* SrF₂ in Amm2, No. 38, (140)-oriented surface: DFT (r2SCAN) surface energy 0.71 J m-2 [lab value: SrF2 (fluorite, Fm-3m): surface energy = 0.26 J/m² (controlled cleavage)]